Relaxed structures from a DFT study of interstitial O near the interface of Al2O3 on GaN(0001)

They can include metastable forms and reference structures, such as a clean host or a free molecule. Learned potentials proposed many of the starting structures, and made any amorphous part.

A periodic cell (Al52Ga75H4N75O80, charge +2), relaxed in r2SCAN:
286
Lattice="11.4785 0 0 -0.4415 11.47 0 -0.3313 -0.3754 23.6772" pbc="T T T"
N 7.858 5.502 0.043
N 0.793 10.091 0.038
N 8.735 2.465 0.108
N 2.524 4.011 0.071
N 10.949 4.793 0.121
N 6.535 0.176 0.225
N 0.332 1.693 0.184
N 4.747 6.267 0.169
N 6.96 8.556 0.153
N 3.902 9.367 0.189
N 1.682 7.066 0.251
N 10.043 7.837 0.296
N 9.151 10.894 0.287
Ga 5.155 1.488 0.661
Ga 2.156 2.201 0.683
Ga 7.349 3.744 0.667
Ga 4.306 4.473 0.744
Ga 2.542 10.631 0.735
Ga 8.293 0.74 0.837
Ga 10.47 3.017 0.756
Ga 1.221 5.247 0.79
Ga 9.573 6.01 0.798
Ga 6.551 6.754 0.769
Ga 3.479 7.575 0.81
Ga 0.34 8.362 0.827
Ga 5.667 9.833 0.817
Ga 10.964 11.343 0.787
Ga 8.68 9.088 0.878
N 5.183 1.448 2.657
N 2.112 2.21 2.659
N 10.497 2.984 2.711
N 7.393 3.737 2.673
N 4.304 4.495 2.711
N 1.226 5.268 2.738
N 6.528 6.793 2.733
N 2.54 10.627 2.707
N 10.952 11.383 2.736
N 8.28 0.703 2.767
N 9.611 6.023 2.752
N 3.437 7.565 2.752
N 0.355 8.335 2.769
N 8.721 9.094 2.803
N 5.649 9.86 2.758
Ga 3.431 0.945 3.325
Ga 0.353 1.713 3.334
Ga 5.64 3.219 3.325
Ga 6.505 0.191 3.358
Ga 8.726 2.492 3.359
Ga 2.547 3.98 3.353
Ga 10.942 4.757 3.379
Ga 7.842 5.504 3.356
Ga 4.763 6.275 3.354
Ga 1.676 7.044 3.385
Ga 10.058 7.808 3.381
Ga 6.958 8.572 3.4
Ga 3.873 9.357 3.359
Ga 0.794 10.118 3.391
Ga 9.17 10.89 3.373
N 6.51 0.188 5.311
N 3.421 0.948 5.288
N 0.345 1.723 5.29
N 8.737 2.478 5.318
N 5.641 3.229 5.289
N 2.537 3.987 5.317
N 10.941 4.763 5.337
N 7.849 5.524 5.311
N 4.759 6.294 5.311
N 1.667 7.043 5.338
N 10.061 7.816 5.337
N 6.97 8.591 5.346
N 3.873 9.352 5.314
N 0.778 10.118 5.347
N 9.163 10.888 5.319
Ga 11.358 -0.044 5.923
Ga 8.277 0.693 5.949
Ga 5.18 1.456 5.94
Ga 7.402 3.747 5.943
Ga 4.311 4.504 5.921
Ga 6.529 6.801 5.947
Ga 2.56 10.639 5.931
Ga 2.098 2.206 5.964
Ga 10.501 2.981 5.969
Ga 1.223 5.263 5.986
Ga 9.608 6.034 5.965
Ga 3.431 7.568 5.952
Ga 0.345 8.316 5.961
Ga 8.747 9.102 5.967
Ga 5.638 9.874 5.951
N 11.345 -0.028 7.862
N 8.278 0.683 7.904
N 5.165 1.451 7.892
N 2.091 2.192 7.935
N 10.507 2.976 7.933
N 7.41 3.749 7.892
N 4.31 4.511 7.867
N 9.611 6.04 7.921
N 6.544 6.819 7.892
N 3.426 7.57 7.909
N 0.361 8.319 7.937
N 8.781 9.101 7.926
N 5.64 9.88 7.9
N 2.556 10.631 7.889
N 1.22 5.258 7.962
Ga 0.754 10.156 8.365
Ga 6.506 0.204 8.541
Ga 8.729 2.464 8.529
Ga 5.635 3.236 8.492
Ga 2.575 3.97 8.539
Ga 4.776 6.295 8.488
Ga 6.993 8.616 8.508
Ga 3.876 9.355 8.527
Ga 3.419 0.925 8.576
Ga 0.33 1.697 8.615
Ga 10.904 4.763 8.579
Ga 7.845 5.533 8.551
Ga 1.683 7.047 8.588
Ga 10.08 7.801 8.589
Ga 9.179 10.9 8.56
N 0.525 10.404 10.27
N 5.633 3.247 10.416
N 4.8 6.302 10.411
N 7.043 8.651 10.442
N 6.484 0.245 10.493
N 3.399 0.886 10.546
N 8.726 2.463 10.468
N 2.626 3.916 10.506
N 7.813 5.528 10.515
N 3.947 9.336 10.471
N 9.18 10.906 10.523
N 0.318 1.704 10.625
N 10.876 4.762 10.56
N 1.735 6.92 10.58
N 10.099 7.744 10.56
Ga 1.246 5.115 11.031
O 1.255 9.511 10.979
Ga 7.381 3.722 11.052
Ga 4.388 4.543 11.075
Ga 6.524 6.864 11.078
Ga 3.516 7.554 11.097
Ga 8.81 9.114 11.112
Ga 5.722 9.904 11.069
Ga 8.244 0.705 11.175
Ga 5.166 1.534 11.167
Ga 2.12 2.176 11.228
Ga 10.439 2.972 11.151
Ga 9.507 5.995 11.294
Ga 2.852 10.619 11.342
Ga 11.268 -0.031 11.398
Ga 0.31 7.881 11.423
H 8.34 0.601 12.707
O 6.611 7.403 12.831
O 4.806 1.918 12.934
O 7.311 3.354 12.867
O 4.789 4.766 12.911
O 1.103 4.98 12.864
O 3.903 7.51 12.894
O 9.119 8.956 12.931
O 5.344 10.006 12.872
O 1.828 2.396 13.06
O 10.375 2.981 13.081
O 9.042 6.123 13.144
O -0.208 10.705 13.06
O 2.615 10.843 13.149
O 0.236 7.759 13.273
Al 8.166 7.676 13.687
Al 5.604 3.292 13.755
Al 0.489 3.543 13.815
Al 5.323 8.381 13.823
Al 8.706 2.9 13.904
Al 4.067 6.06 13.917
Al 0.868 6.289 14.036
Al 4.22 10.898 13.991
Al 10.58 9.198 14.123
Al 1.143 11.158 14.338
Al 2.839 2.391 14.552
O 8.645 1.319 14.747
O -0.296 5.163 14.848
O 2.485 6.146 14.769
Al 9.343 5.724 14.938
O 6.984 8.631 14.856
O 5.539 0.501 15.041
O 4.13 3.575 14.996
O 4.301 9.423 14.995
O 5.113 6.86 15.057
O 9.641 7.624 15.11
O 3.034 0.738 15.247
O 0.402 0.786 15.179
O 6.662 2.978 15.226
O 8.964 4.012 15.194
O 0.701 9.626 15.223
O 9.443 10.255 15.224
Al 10.133 0.514 15.396
O 1.367 3.131 15.366
Al 7.032 1.187 15.622
O 7.541 5.949 15.666
Al 7.961 9.652 15.96
Al 6.515 7.325 16.143
Al 7.455 4.228 16.3
Al 4.501 0.854 16.533
Al 2.459 6.505 16.506
O 7.26 11.109 16.577
Al 0.626 1.989 16.657
Al 4.336 3.964 16.73
Al -0.14 5.084 16.656
Al 4.091 9.17 16.685
O 10.318 1.485 16.845
O 0.752 6.561 16.775
O 2.61 8.228 16.829
Al 0.975 9.065 16.882
O 9.746 5.829 16.968
Al 9.612 7.612 17.038
O 7.966 8.281 17.093
O 6.152 1.459 17.232
O 3.806 2.375 17.292
O 5.913 4.531 17.365
O 3.215 5.211 17.422
O 5.334 8.05 17.36
O 10.762 8.904 17.432
O 0.043 3.584 17.526
O 3.988 10.764 17.476
O 8.498 3.832 17.782
Al 7.139 0.374 18.103
O 1.511 1.395 18.125
Al 9.532 2.462 18.053
O 1.55 9.845 18.463
Al 9.055 5.367 18.709
O 8.488 1.19 18.782
Al 3.297 2.324 18.986
O 9.69 7.226 19.006
Al 5.071 7.678 19.076
Al 10.271 9.318 19.114
Al 1.534 -0.027 19.201
Al 5.886 4.642 19.196
O 5.906 10.793 19.268
O -0.63 11.03 19.303
Al 0.309 3.476 19.397
O 2.137 3.678 19.379
Al 2.918 5.328 19.379
O 4.64 6.012 19.426
O 1.652 6.647 19.423
O 3.743 8.814 19.428
O 8.682 10.128 19.365
Al 4.094 10.654 19.378
O 10.559 2.208 19.506
O 10.7 4.967 19.463
O 3.394 0.602 19.607
Al 1.936 8.449 19.649
Al 9.866 0.507 19.692
O 4.81 3.272 19.672
O 7.525 5.216 19.708
Al -0.208 6.677 19.832
O 6.5 8.093 19.945
Al 7.115 9.686 19.873
O 0.106 8.511 20.084
O 1.578 -0.286 21.136
O 6.724 2.078 21.349
O 0.525 3.624 21.319
O 3.029 5.157 21.306
O 3.975 10.621 21.333
O 9.327 0.636 21.422
Al 5.235 2.941 21.545
O 5.799 4.772 21.539
O 2.034 8.64 21.472
O 3.402 2.29 21.552
O 8.953 3.862 21.581
Al 7.595 5.135 21.643
O 10.783 6.327 21.569
O 7.238 9.759 21.644
Al 3.16 0.459 21.668
O 8.018 6.921 21.734
O 4.827 7.644 21.747
Al 2.23 3.649 21.85
O 10.024 9.267 21.751
Al 0.471 9.59 21.761
Al 8.342 2.136 21.891
Al 10.599 4.525 21.91
Al 6.628 8.07 21.886
Al 4.473 5.899 21.979
Al 3.659 9.001 22.007
Al 9.624 7.532 22.145
Al 8.761 10.481 22.142
H -0.024 1.297 22.84
H 6.237 -0.229 22.88
H 1.348 6.719 22.907
N 3.089 0.514 23.649
N 5.257 2.869 23.651

A periodic cell (Al52Ga75H4N75O80, charge +2), relaxed in r2SCAN:
286
Lattice="11.4785 0 0 -0.4415 11.47 0 -0.3313 -0.3754 23.6772" pbc="T T T"
N 7.868 5.502 0.038
N 0.798 10.095 0.034
N 8.745 2.466 0.106
N 2.53 4.007 0.084
N 10.958 4.793 0.116
N 6.971 8.559 0.149
N 6.547 0.179 0.226
N 0.343 1.693 0.186
N 4.757 6.268 0.156
N 1.693 7.066 0.245
N 3.912 9.373 0.185
N 10.053 7.837 0.286
N 9.161 10.894 0.282
Ga 5.165 1.49 0.661
Ga 2.165 2.197 0.697
Ga 7.36 3.743 0.663
Ga 4.317 4.475 0.739
Ga 2.549 10.632 0.734
Ga 8.309 0.74 0.837
Ga 10.482 3.016 0.753
Ga 1.228 5.247 0.789
Ga 9.583 6.01 0.791
Ga 6.561 6.754 0.755
Ga 3.491 7.577 0.801
Ga 0.35 8.362 0.816
Ga 5.677 9.834 0.812
Ga 10.972 11.343 0.787
Ga 8.694 9.088 0.872
N 5.197 1.444 2.656
N 2.127 2.2 2.672
N 10.52 2.972 2.712
N 7.41 3.728 2.672
N 4.321 4.487 2.708
N 1.243 5.261 2.737
N 9.629 6.014 2.747
N 6.546 6.782 2.719
N 3.453 7.561 2.747
N 2.555 10.621 2.707
N 10.971 11.376 2.735
N 8.308 0.695 2.767
N 0.371 8.33 2.757
N 8.746 9.091 2.798
N 5.667 9.856 2.756
Ga 6.529 0.192 3.343
Ga 3.45 0.934 3.332
Ga 5.657 3.212 3.324
Ga 7.859 5.495 3.348
Ga 4.782 6.267 3.339
Ga 0.37 1.696 3.352
Ga 8.748 2.485 3.357
Ga 2.564 3.972 3.352
Ga 10.959 4.746 3.376
Ga 1.686 7.04 3.375
Ga 10.079 7.8 3.376
Ga 6.982 8.56 3.377
Ga 3.888 9.354 3.354
Ga 0.811 10.108 3.389
Ga 9.199 10.884 3.384
N 6.547 0.193 5.29
N 3.445 0.93 5.301
N 0.372 1.686 5.315
N 8.767 2.468 5.316
N 5.662 3.214 5.292
N 2.56 3.973 5.317
N 10.963 4.741 5.333
N 7.869 5.509 5.304
N 4.784 6.275 5.298
N 1.678 7.03 5.327
N 10.091 7.798 5.331
N 7.006 8.569 5.318
N 3.896 9.349 5.32
N 0.803 10.097 5.342
N 9.211 10.876 5.336
Ga 8.316 0.681 5.944
Ga 5.206 1.437 5.942
Ga 7.428 3.731 5.938
Ga 4.333 4.489 5.92
Ga 6.551 6.788 5.935
Ga 3.446 7.543 5.905
Ga 5.696 9.873 5.888
Ga 2.56 10.626 5.948
Ga -0.066 -0.086 5.987
Ga 2.124 2.193 5.976
Ga 10.533 2.956 5.97
Ga 1.242 5.249 5.978
Ga 9.63 6.017 5.953
Ga 0.366 8.313 5.981
Ga 8.777 9.085 5.955
N 5.735 9.887 7.822
N -0.036 -0.103 7.948
N 8.331 0.665 7.898
N 5.195 1.424 7.9
N 2.13 2.177 7.946
N 10.552 2.939 7.933
N 7.439 3.728 7.889
N 4.335 4.498 7.869
N 9.628 6.01 7.906
N 6.559 6.805 7.888
N 3.442 7.54 7.865
N 0.378 8.302 7.944
N 8.813 9.079 7.908
N 2.562 10.607 7.923
N 1.24 5.242 7.954
Ga 3.961 9.336 8.305
Ga 6.558 0.193 8.535
Ga 8.77 2.445 8.52
Ga 5.663 3.215 8.485
Ga 2.594 3.962 8.542
Ga 7.864 5.516 8.545
Ga 4.79 6.288 8.478
Ga 7.03 8.603 8.486
Ga 3.449 0.905 8.602
Ga 0.379 1.661 8.635
Ga 10.921 4.736 8.566
Ga 1.694 7.035 8.562
Ga 10.095 7.77 8.576
Ga 0.812 10.068 8.62
Ga 9.227 10.871 8.558
N 4.321 9.451 10.175
N 5.661 3.221 10.406
N 4.786 6.311 10.407
N 7.083 8.629 10.426
N 6.562 0.281 10.501
N 8.773 2.455 10.456
N 2.62 3.971 10.512
N 10.862 4.727 10.543
N 7.819 5.522 10.506
N 1.644 6.964 10.55
N 10.098 7.724 10.532
N 9.222 10.882 10.508
N 3.408 0.899 10.58
N 0.374 1.639 10.645
N 0.736 10.028 10.596
Ga 7.419 3.708 11.028
Ga 1.188 5.16 11.009
O 3.283 9.173 10.995
Ga 10.492 2.926 11.142
Ga 4.419 4.508 11.062
Ga 6.525 6.854 11.072
Ga 8.847 9.093 11.089
Ga 5.897 9.967 11.131
Ga 8.342 0.702 11.174
Ga 5.181 1.499 11.18
Ga -0.122 -0.169 11.326
Ga 2.139 2.243 11.255
Ga 9.532 6.007 11.286
Ga 3.374 7.25 11.258
Ga 0.337 8.222 11.278
Ga 2.28 10.784 11.406
H 8.375 0.595 12.707
O 1.1 5.062 12.846
O 6.581 7.371 12.824
O 5.282 9.878 12.842
O 4.858 1.942 12.933
O 7.373 3.349 12.852
O 4.86 4.742 12.871
O 9.083 8.969 12.92
O 3.837 7.288 12.991
O 1.85 2.516 13.094
O 10.403 3.012 13.071
O 9.032 6.137 13.129
O -0.237 10.751 13.106
O 0.248 7.89 13.179
O 2.538 10.906 13.22
Al 5.687 3.312 13.674
Al 8.138 7.679 13.674
Al 0.473 3.642 13.816
Al 5.25 8.23 13.833
Al 8.761 2.896 13.88
Al 4.2 10.792 13.944
Al 0.833 6.404 13.968
Al 4.005 5.811 14.083
Al 10.565 9.231 14.099
Al 1.096 11.238 14.391
Al 2.779 2.531 14.638
O 8.602 1.34 14.751
O -0.319 5.251 14.823
O 2.371 6.183 14.845
Al 9.317 5.739 14.927
O 6.94 8.593 14.856
O 5.474 0.436 15.004
O 4.007 3.875 14.981
O 4.233 9.335 14.967
O 5.088 6.765 15.095
O 9.648 7.638 15.101
O 0.332 0.857 15.174
O 6.561 2.996 15.23
O 8.958 4.003 15.184
O 9.406 10.251 15.214
O 2.951 0.878 15.31
O 0.688 9.704 15.267
Al 10.073 0.507 15.41
O 1.276 3.221 15.409
Al 6.966 1.17 15.583
O 7.529 5.937 15.623
Al 7.928 9.626 15.95
Al 6.496 7.292 16.151
Al 7.44 4.227 16.29
Al 4.446 0.859 16.501
O 7.229 11.098 16.548
Al -0.194 5.039 16.634
Al 2.348 6.509 16.581
Al 0.56 1.986 16.665
Al 4.34 4.06 16.747
Al 4.04 9.143 16.675
O 10.271 1.412 16.892
O 2.528 8.24 16.867
Al 0.957 9.18 16.923
O 9.695 5.82 16.951
O 0.684 6.465 16.984
Al 9.624 7.611 17.037
O 7.957 8.255 17.085
O 6.106 1.435 17.193
O 3.807 2.446 17.235
O 5.922 4.586 17.38
O 5.303 8.046 17.352
O 10.751 8.93 17.44
O 3.937 10.757 17.436
O -0.092 3.538 17.533
O 3.218 5.267 17.471
O 8.467 3.826 17.777
Al 7.121 0.38 18.075
O 1.495 1.42 18.117
Al 9.526 2.474 18.058
O 1.548 9.899 18.5
Al 9.045 5.37 18.699
O 8.449 1.205 18.785
Al 3.276 2.351 18.932
O 9.694 7.228 18.992
Al 5.06 7.689 19.076
Al 10.255 9.324 19.126
Al 1.512 0.015 19.228
Al 5.885 4.66 19.219
O 5.877 10.8 19.236
O 2.11 3.693 19.349
Al 4.063 10.67 19.348
O -0.647 11.04 19.323
Al 0.285 3.471 19.407
Al 2.914 5.335 19.401
O 3.732 8.827 19.42
O 8.661 10.137 19.352
O 10.532 2.203 19.532
O 10.685 4.963 19.472
O 4.642 6.029 19.47
O 1.671 6.661 19.482
O 3.386 0.639 19.583
Al 9.833 0.508 19.683
O 4.79 3.288 19.655
O 7.53 5.224 19.714
Al 1.931 8.464 19.657
Al -0.197 6.675 19.806
O 6.494 8.108 19.937
Al 7.09 9.709 19.867
O 0.104 8.519 20.076
O 1.573 -0.251 21.146
O 6.72 2.087 21.346
O 0.529 3.62 21.322
O 3.032 5.14 21.316
O 3.965 10.641 21.315
O 9.309 0.635 21.42
Al 5.229 2.944 21.537
O 5.804 4.77 21.529
O 2.031 8.673 21.476
O 3.408 2.298 21.566
O 8.954 3.865 21.584
Al 7.602 5.139 21.642
O 10.789 6.332 21.557
O 7.226 9.774 21.639
Al 3.163 0.476 21.673
O 8.02 6.929 21.729
O 4.827 7.659 21.747
O 10.019 9.274 21.738
Al 0.468 9.61 21.757
Al 8.341 2.14 21.886
Al 2.229 3.644 21.868
Al 10.601 4.532 21.9
Al 6.63 8.079 21.879
Al 4.478 5.907 21.959
Al 3.661 9.021 22.001
Al 9.63 7.534 22.133
Al 8.755 10.485 22.138
H -0.004 1.295 22.841
H 6.252 -0.224 22.881
H 1.357 6.714 22.901
N 3.098 0.516 23.654
N 5.267 2.87 23.652

A periodic cell (Al52Ga75H4N75O80, charge +2), relaxed in r2SCAN:
286
Lattice="11.4785 0 0 -0.4415 11.47 0 -0.3313 -0.3754 23.6772" pbc="T T T"
N 7.861 5.499 0.039
N 0.796 10.09 0.04
N 8.741 2.461 0.109
N 2.526 4.007 0.076
N 10.953 4.787 0.135
N 6.538 0.176 0.228
N 0.337 1.691 0.189
N 4.746 6.266 0.167
N 6.962 8.557 0.153
N 3.903 9.366 0.189
N 1.682 7.066 0.253
N 10.045 7.834 0.296
N 9.156 10.892 0.287
Ga 5.158 1.487 0.667
Ga 2.158 2.198 0.697
Ga 7.354 3.739 0.667
Ga 4.311 4.471 0.747
Ga 2.546 10.63 0.74
Ga 8.297 0.736 0.842
Ga 10.473 3.007 0.767
Ga 1.228 5.246 0.796
Ga 9.573 6.007 0.803
Ga 6.552 6.752 0.764
Ga 3.481 7.576 0.814
Ga 0.342 8.361 0.832
Ga 5.667 9.833 0.819
Ga 10.968 11.342 0.791
Ga 8.683 9.087 0.882
N 5.18 1.45 2.662
N 2.108 2.211 2.674
N 10.498 2.975 2.721
N 7.391 3.733 2.671
N 4.302 4.498 2.715
N 1.227 5.27 2.74
N 6.522 6.793 2.727
N 2.537 10.63 2.711
N 10.952 11.383 2.738
N 8.281 0.702 2.773
N 9.608 6.02 2.759
N 3.434 7.57 2.756
N 0.35 8.337 2.775
N 8.718 9.098 2.812
N 5.641 9.864 2.759
Ga 3.428 0.946 3.331
Ga 5.635 3.223 3.321
Ga 7.828 5.503 3.342
Ga 6.503 0.194 3.355
Ga 0.351 1.705 3.35
Ga 8.721 2.493 3.36
Ga 2.545 3.985 3.353
Ga 10.944 4.751 3.368
Ga 4.757 6.28 3.352
Ga 1.673 7.048 3.38
Ga 10.052 7.809 3.379
Ga 6.943 8.574 3.386
Ga 3.864 9.364 3.361
Ga 0.792 10.122 3.389
Ga 9.175 10.899 3.376
N 6.511 0.191 5.313
N 3.415 0.948 5.301
N 0.342 1.699 5.321
N 8.732 2.482 5.327
N 5.633 3.235 5.29
N 2.531 3.997 5.323
N 10.948 4.747 5.329
N 7.828 5.52 5.3
N 4.751 6.302 5.317
N 1.661 7.046 5.337
N 6.945 8.595 5.336
N 3.855 9.364 5.325
N 0.776 10.117 5.348
N 9.177 10.903 5.334
N 10.048 7.814 5.353
Ga 8.277 0.697 5.949
Ga 5.18 1.46 5.928
Ga 7.393 3.744 5.94
Ga 4.307 4.51 5.915
Ga 9.596 5.998 5.906
Ga 6.523 6.803 5.941
Ga 3.424 7.574 5.946
Ga 0.35 8.325 5.943
Ga 8.713 9.122 5.913
Ga 5.622 9.883 5.942
Ga 11.378 -0.073 5.971
Ga 2.097 2.216 5.961
Ga 10.502 2.968 5.965
Ga 1.219 5.272 5.983
Ga 2.541 10.643 5.952
N 8.283 0.681 7.917
N 5.165 1.464 7.881
N 2.085 2.225 7.935
N 10.512 2.956 7.94
N 7.399 3.746 7.9
N 4.303 4.529 7.868
N 9.59 5.979 7.865
N 6.54 6.83 7.904
N 3.405 7.587 7.912
N 0.322 8.316 7.931
N 8.714 9.139 7.883
N 5.616 9.899 7.903
N 2.518 10.643 7.924
N -0.09 -0.09 7.962
N 1.204 5.291 7.979
Ga 9.973 7.795 8.315
Ga 6.496 0.223 8.537
Ga 8.726 2.466 8.525
Ga 5.618 3.246 8.488
Ga 2.562 4.007 8.538
Ga 4.76 6.312 8.477
Ga 6.953 8.636 8.499
Ga 3.854 9.376 8.515
Ga 0.775 10.091 8.521
Ga 3.417 0.961 8.551
Ga 0.345 1.685 8.608
Ga 10.902 4.748 8.569
Ga 7.829 5.526 8.555
Ga 1.658 7.083 8.595
Ga 9.176 10.895 8.567
N 9.784 7.463 10.333
N 5.604 3.27 10.419
N 4.792 6.34 10.405
N 6.467 0.281 10.497
N 3.405 0.991 10.511
N 8.734 2.483 10.474
N 2.586 4.03 10.505
N 7.783 5.507 10.53
N 10.539 8.45 10.491
N 6.956 8.702 10.453
N 3.841 9.398 10.465
N 9.213 10.963 10.54
N 0.354 1.629 10.618
N 10.886 4.728 10.56
N 1.7 7.113 10.626
O 0.942 10.163 10.557
Ga 7.349 3.71 11.045
Ga 1.216 5.262 11.046
Ga 10.478 2.912 11.148
Ga 4.371 4.581 11.071
Ga 6.518 6.868 11.077
Ga 3.536 7.603 11.095
Ga 5.59 9.967 11.065
Ga 8.231 0.757 11.182
Ga 5.137 1.565 11.173
Ga 2.122 2.263 11.184
Ga 2.671 10.721 11.199
Ga -0.079 -0.145 11.312
Ga 8.521 9.38 11.257
Ga 9.479 5.81 11.387
Ga 0.622 8.4 11.595
H 8.275 0.551 12.706
O 6.607 7.392 12.83
O 7.304 3.333 12.862
O 4.798 4.784 12.908
O 1.094 5.008 12.864
O 3.903 7.525 12.896
O 9.114 8.852 12.88
O 5.332 10.021 12.883
O 4.74 1.949 12.955
O 1.837 2.429 13.013
O -0.156 10.525 12.98
O 10.385 2.987 13.074
O 2.563 10.786 13.059
O 9.036 6.058 13.192
O 0.284 7.795 13.321
Al 8.147 7.608 13.708
Al 5.604 3.303 13.76
Al 0.517 3.54 13.806
Al 5.315 8.404 13.826
Al 8.71 2.898 13.899
Al 4.075 6.072 13.916
Al 4.152 10.915 13.978
Al 0.881 6.291 14.055
Al 10.583 9.132 14.162
Al 1.153 11.106 14.305
Al 2.899 2.36 14.464
O 8.652 1.309 14.722
O 2.499 6.143 14.775
O 6.987 8.623 14.847
O -0.271 5.148 14.867
O 5.553 0.486 15.017
O 4.145 3.572 14.99
Al 9.365 5.697 14.986
O 4.27 9.432 14.986
O 0.396 0.761 15.065
O 5.117 6.872 15.057
O 9.655 7.62 15.099
O 3.077 0.679 15.153
O 6.672 2.97 15.219
O 8.972 3.989 15.205
O 0.7 9.619 15.245
O 9.437 10.24 15.165
O 1.417 3.081 15.331
Al 10.139 0.501 15.355
Al 7.043 1.171 15.602
O 7.546 5.944 15.656
Al 7.97 9.641 15.947
Al 6.516 7.32 16.146
Al 7.457 4.21 16.305
Al 4.53 0.838 16.522
Al 2.473 6.5 16.513
Al 0.658 1.966 16.61
O 7.283 11.1 16.56
Al 4.34 3.948 16.724
Al -0.121 5.082 16.678
Al 4.093 9.169 16.682
O 10.355 1.462 16.8
O 0.761 6.568 16.777
O 2.62 8.22 16.834
O 9.752 5.823 16.945
Al 0.981 9.048 16.898
Al 9.615 7.604 17.068
O 7.971 8.27 17.079
O 6.174 1.444 17.215
O 3.822 2.349 17.277
O 5.921 4.519 17.362
O 3.22 5.194 17.416
O 5.341 8.052 17.358
O 10.756 8.908 17.432
O 0.058 3.556 17.497
O 3.996 10.76 17.471
O 8.522 3.819 17.775
Al 9.581 2.453 18.014
Al 7.166 0.367 18.092
O 1.524 1.341 18.057
O 1.553 9.828 18.467
O 8.523 1.187 18.745
Al 9.063 5.347 18.71
Al 3.336 2.317 18.984
O 9.69 7.203 18.988
Al 5.077 7.677 19.078
Al 10.284 9.328 19.122
Al 1.548 -0.033 19.186
Al 5.894 4.639 19.201
O 5.92 10.797 19.259
O -0.619 11.03 19.309
Al 0.327 3.474 19.388
O 2.149 3.655 19.354
O 10.732 4.968 19.406
Al 2.93 5.312 19.381
O 4.647 6.008 19.411
O 1.665 6.636 19.421
O 3.75 8.814 19.424
O 8.688 10.124 19.351
Al 4.106 10.653 19.381
O 10.588 2.199 19.484
O 3.398 0.599 19.597
Al 9.879 0.511 19.689
O 4.821 3.266 19.664
O 7.536 5.205 19.703
Al 1.945 8.439 19.655
Al -0.201 6.666 19.825
O 6.508 8.094 19.94
Al 7.124 9.686 19.874
O 0.108 8.493 20.075
O 1.588 -0.29 21.132
O 6.735 2.083 21.341
O 0.535 3.635 21.308
O 3.041 5.14 21.296
O 3.98 10.62 21.329
O 9.332 0.634 21.414
O 3.409 2.285 21.546
O 5.804 4.772 21.527
O 2.037 8.636 21.472
Al 5.245 2.937 21.561
O 8.967 3.858 21.576
O 10.771 6.308 21.553
O 7.248 9.759 21.641
Al 3.163 0.456 21.679
Al 7.603 5.132 21.652
O 8.022 6.92 21.728
O 4.83 7.641 21.739
O 10.031 9.264 21.741
Al 0.478 9.592 21.77
Al 8.349 2.134 21.898
Al 2.236 3.642 21.864
Al 10.607 4.514 21.938
Al 6.633 8.07 21.891
Al 4.476 5.896 21.983
Al 3.663 9 22.012
Al 9.627 7.526 22.146
Al 8.769 10.481 22.146
H -0.017 1.295 22.845
H 6.241 -0.228 22.884
H 1.35 6.721 22.91
N 5.26 2.868 23.648
N 3.091 0.514 23.652
